DFT (r2SCAN) gives Al13Au9Ca4 in P-6m2, no. 187 a hyperbolic window width of 0.00 eV and a ⟨ε2^inter⟩ (800–2500 nm) of 57. DFT (r2SCAN) gives Y6RuS4 in Cmcm a hyperbolic window width of 0.00 eV and a ⟨ε2^inter⟩ (800–2500 nm) of 36. DFT (r2SCAN) gives Co2In9Sr in P6/mmm, no. 191 a hyperbolic window width of 0.00 eV and a ⟨ε2^inter⟩ (800–2500 nm) of 40. DFT (r2SCAN) gives Ca8Au2Bi in C2/m a hyperbolic window width of 0.00 eV and a ⟨ε2^inter⟩ (800–2500 nm) of 31. DFT (r2SCAN) predicts that Ba2Cu6La in P6/mmm, no. 191 has a hyperbolic window width of 0.00 eV and a ⟨ε2^inter⟩ (800–2500 nm) of 29. DFT (r2SCAN) predicts that Ru3W in I4/mmm, no. 139 has a hyperbolic window width of 0.00 eV and a ⟨ε2^inter⟩ (800–2500 nm) of 70. r2SCAN+rVV10 predicts that AsPdTe4 in P2/m, no. 10 has a hyperbolic window width of 0.00 eV and a ⟨ε2^inter⟩ (800–2500 nm) of 36. DFT (r2SCAN) gives Ba2Pt4ZnIn3 in P-4m2 a hyperbolic window width of 0.00 eV and a ⟨ε2^inter⟩ (800–2500 nm) of 33. DFT (r2SCAN) gives AlPt3Zn2 in Cmmm, no. 65 a hyperbolic window width of 0.00 eV and a ⟨ε2^inter⟩ (800–2500 nm) of 13. DFT (r2SCAN) gives InMg2SrZn in I4mm, no. 107 a hyperbolic window width of 0.00 eV and a ⟨ε2^inter⟩ (800–2500 nm) of 17. DFT (r2SCAN) gives Al12Ba2Pt7 in P-6, no. 174 a hyperbolic window width of 0.00 eV and a ⟨ε2^inter⟩ (800–2500 nm) of 38. DFT (r2SCAN) gives Mg5TiPd6 in Cmmm a hyperbolic window width of 0.00 eV and a ⟨ε2^inter⟩ (800–2500 nm) of 39.